Simulation summary

When the band of the O-H stretch of weakly hydrogen-bonded OH bonded to Si (the lower in wavenumber of 2 such; 2 modes per cell) at the reacting site before the step O-SiMe3* + Sn(NMe2)4 → O-Sn(NMe2)3* + SiMe3(NMe2) (earlier: SiMe3(NMe2) binds at O-H and loses NMe2 as HNMe2) on (101)-oriented alpha-cristobalite SiO2 with 4.9 Q3 Si-OH surface sites per nm² (cell area 1.6 nm²) is calculated with PBEsol (remark: not checked against measurements; rough, from few k-points), the infrared intensity (per cell, summed over both in-plane directions) is 1000 km/mol.